Calculated properties

FrK2Yb(PO4)2 (P-3m1) by DFT-r2SCAN -> electrons per atom (filled shells, P 3p) 1.1, band centre from the valence band top (filled shells, P 3p) -4.90 eV, electrons per atom (filled shells, O 2p) 5.1, band centre from the valence band top (filled shells, O 2p) -2.58 eV
tetragonal Ta₂Pt₉In (P4/mmm) by DFT-r2SCAN -> permittivity at 633 nm (ε1) 20, permittivity at 633 nm (ε2) 29
PdPt6Sn (P4/mmm) by DFT-r2SCAN (remark: metallic, and in good metals electrons carry most of the heat) -> bulk over shear modulus 4.72, longitudinal sound speed 4.05 km/s, transverse sound speed 1.65 km/s, mean sound speed 1.86 km/s, Debye temperature 221 K, minimum lattice thermal conductivity 0.65 W/(m K)
tetragonal BaAu₂Al₂ (I4/mmm) by DFT-r2SCAN -> field gradient Vzz (Ba) -5.62 ×10²¹ V/m², field gradient's asymmetry (Ba) 0.00, quadrupole coupling size (Ba) 32.1 MHz, highest NQR line (Ba) 16.0 MHz, field gradient Vzz (Al) 0.71 ×10²¹ V/m², field gradient's asymmetry (Al) 0.00
hexagonal Sc₆IrP₂ (P6̄2m) by DFT-r2SCAN -> net spin moment (with spin-orbit coupling) 3.61 μB per formula unit
cubic AgBi₂S₄ (Fd3̄m) by r2SCAN+rVV10 -> permittivity at 633 nm (ε1) 12, permittivity at 633 nm (ε2) 3.1
Ca2Ir2Zn (Immm) by DFT-r2SCAN -> shear modulus 41.3 GPa, Young's modulus 108 GPa, Poisson ratio 0.31, density 8.62 g/cm³, hydrostatic bulk modulus 90.4 GPa, universal anisotropy index 0.60
orthorhombic Cs₂HPO₃ (Pnma) by DFT-r2SCAN -> energy above hull 0.0 meV/atom, cohesive energy 4.26 eV/atom, density 3.93 g/cm³